DFT results

formula, space group, theory, remark, magnetization M [μB per atom]
Zr3N2, Fddd, r2SCAN, -, 0.00
SiH, P21/m, r2SCAN+rVV10, -, 0.00
ZrNi4P2, P42/mnm, r2SCAN+rVV10, -, 0.00
SrPt2Ga, R-3m, PBEsol, -, 0.00
Cs3PO2S2, Pnma, r2SCAN+rVV10, -, 0.00
LaNi2Rh3H6, P3m1, r2SCAN, -, 0.00
BaI4, P-1, r2SCAN+rVV10, -, 0.00
Sr2Mg3Hg5, P4/mbm, r2SCAN, -, 0.00
MgCu2, Fd-3m, r2SCAN, -, 0.00
ZnFe6O7, R-3, r2SCAN+U, -, 0.00
SrMg2In2, I4/mmm, PBEsol, -, 0.00
GaAlSe3, Cmc21, HSE06+D3, -, 0.00
Cs2Pb2Si4O11, C2/m, r2SCAN, -, 0.00
BiSbS2I2, P21/m, r2SCAN+rVV10, -, 0.00
NiPdBe2, P4/mmm, PBEsol, -, 0.00
Ca5Mg2F12, P-1, r2SCAN, -, 0.00
Nb5B8S2, P-3m1, r2SCAN+rVV10, -, 0.00
AgSnBSe4, Pc, r2SCAN+rVV10, -, 0.00
RbTaO3, Amm2, r2SCAN, -, 0.00
In2TeS, R-3m, r2SCAN, -, 0.00
K4CuCl3, Pm-3m, r2SCAN+rVV10, -, 0.00
NaBaCoH6, P4/nmm, r2SCAN, -, 0.00
BaSi2Se5, Fd-3m, r2SCAN+rVV10, -, 0.00
HfPdSi, Pnma, r2SCAN, -, 0.00
MoZn9, Cmmm, r2SCAN, -, 0.00
Sc2Ni2B2C3, I4/mmm, r2SCAN, -, 0.04
Th4Pt2Cd3, Cmmm, PBEsol, -, 0.00
CaLa2SnO6, R-3, r2SCAN, -, 0.00
NdAu2Si2, I4/mmm, r2SCAN, 4f moments left out, 0.00
HfTiCCl2, P-3m1, r2SCAN+rVV10, -, 0.00
RaSiCl6, R-3m, r2SCAN, -, 0.00
BeBr2, P42/nmc, rev-vdW-DF2, -, 0.00